Calculated properties

r2SCAN run on added hydrogen atom in amorphous Ta4N5, one simulation box, in the deepest energy well, surrounded by Ta at 2.01, 2.24 and 2.31 Å (remark: a learned potential made the glass) finished: vibrational frequency of H in the fixed host (lowest of three modes) = 730 cm⁻¹, vibrational frequency of H in the fixed host (middle of three modes) = 903 cm⁻¹, vibrational frequency of H in the fixed host (highest of three modes) = 1175 cm⁻¹
B3LYP-D4/C-PCM run on second transition state in the aqueous cleavage of the Si-O bond of Si(OH)3-OSiH3 (a cluster model of SiO2) by acid hydrolysis with H3O⁺, 2 further explicit waters, etchant at 1 mol/L, associative path; at this point: Si-O breaks and H transfer finished: Si-O distance (bond to the leaving group) = 2.079 Å, magnitude of the imaginary frequency = 449 cm-1
HSE06 run on an adatom of Ni on free-standing monolayer GaS finished: most stable charge with Fermi level in mid gap = 0.00 e, highest stable charge = 1 e, lowest stable charge = -1 e
RPBE on r²SCAN geometries run on vanadium aluminum carbide (V2AlC) (P63/mmc), Si diffusing by the vacancy mechanism, Al-site substitutional–vacancy pair, vacancy also on the Al site (remark: the same calculation in r2SCAN missed its lab check) finished: activation energy of diffusion at a fixed vacancy concentration = 0.62 eV
r²SCAN+rVV10//rev-vdW-DF2 run on reaction CH3OH* → CH3* + OH* on Ir(111) precovered with 1.9 (EtCp) per nm², surface cell area 1.61 nm² (remark: not checked against measurements) finished: reaction energy (each species adsorbed separately) = -0.22 eV
rev-vdW-DF2 run on CF4 on clean CoSi2(111) with a Si-Co-Si trilayer termination, molecular adsorption, coverage 0.91 nm⁻² (remark: not checked against measurements) finished: adsorption energy (negative if bound) = -0.14 eV
r²SCAN+rVV10//rev-vdW-DF2 run on the reaction Mo(NH2)(HI)I* → Mo(NH2)I* + HI* on Mo/N-terminated β-Mo2N(001) (remark: the same calculation in rev-vdW-DF2 missed its lab check) finished: activation barrier from the adsorbed reactant = 0.35 eV
rev-vdW-DF2 run on reaction CH3CHCHC* → CH2CHCHC* + H* on Si-terminated ZrSi2(021) (axes c < a < b) (remark: this method missed its lab check) finished: activation barrier from the adsorbed reactant = 1.41 eV
r2SCAN run on zinc interstitial in amorphous AlN, charge state +1, averaged over the lowest-energy site in each cell (remark: a learned potential made the glass) finished: Bader charge of Zn = 0.50 e, net spin moment = 1 μB
rev-vdW-DF2 run on SiH2CH3 on CsCl-structured RuSi(110), mixed Ru/Si termination finished: net Bader charge on the adsorbate = 0.15 e, work function change on adsorption (one adsorbate per 0.97 nm²) = -0.33 eV, highest harmonic wavenumber of the adsorbate = 3022 cm-1
r²SCAN+rVV10//rev-vdW-DF2 run on reaction Cu(dmap)2* → Cu(CH3N(CH3)CH2C(CH3)O)(dmap)* + H* on Cu(111), dmap: 1-dimethylamino-2-propoxide (remark: this method puts whole depositions too far uphill) finished: reaction energy (each species adsorbed separately) = 0.08 eV
r²SCAN ΔSCF on HSE06 geometries run on SiO2/4H-SiC stack with (0001) and (000-1) interfaces, C atom (bonded to 4 Si at 1.85 to 1.90 Å; 3.4 Å from the defect's centre; 0.7 Å into the 4H-SiC from the interface at the C face (000-1) of 4H-SiC) at interstitial H (charge -1; 1.7 Å into the amorphous SiO2 from the interface at the C face (000-1) of 4H-SiC) in a stack (remark: atoms' shifts narrowly missed their lab check; one small model of the interface; atoms move off their sites) finished: core-level C 1s binding-energy shift (relative to the same atom without the defect) = -0.76 eV
ωB97M-V//ωB97X-D3(BJ) run on gaseous HfCpBr, name: bromo(cyclopentadienyl)hafnium (remark: a ground state's spin is unsure; spin-contaminated) finished: change in the cation's energy on relaxing from the neutral's geometry = -0.20 eV, change in the anion's energy on relaxing from the neutral's geometry = -0.03 eV
B2GP-PLYP-D3(BJ)//ωB97X-D3(BJ) run on appearance of O⁺ from gaseous POBr2 under electron impact (co-products: PBr2 + 2 e⁻) (remark: not checked against measurements) finished: thermochemical threshold energy at 0 K = 18.44 eV
r²SCAN+rVV10//rev-vdW-DF2 run on C2 on W(110) (remark: the same calculation in rev-vdW-DF2 missed its lab check) finished: formation energy (against CH4(g) and H2(g)) = 1.30 eV
LC-ωPBE run on near-interface dangling-bond defect on a Si atom bonded to three other Si atoms, in HfO2/SiO2 on (001) silicon, 0.6 Å into the Si from interface 4, the lower (001) face of Si against SiO2, total charge 0, reaction: Si• + HF → Si-F + H (remark: one path at one site in one model; the released atom ends up bonded, not free; not checked against measurements) finished: reverse barrier = 1.52 eV